Computed values

crystal	symmetry	system	functional	remark	result
ZrRuSi	Pnma, orthorhombic	-	PET-MAD-S 1.6 (machine-learned potential)	-	energy relative to the P-62m structure 20.37 meV/atom
LiNbRhAl	F-43m	-	r2SCAN0	-	calculated band gap 1.4 eV
ordered LiIn0.5Ga0.5SeTe	Aem2, orthorhombic	-	HSE06	-	energy relative to the C2 order 38.74 meV/atom
Cr4Ge2CN	P-3m1, trigonal	spins ferromagnetic	r2SCAN+rVV10	doubtful: it includes the strain energy of another functional's geometry	formation energy -0.2 eV per atom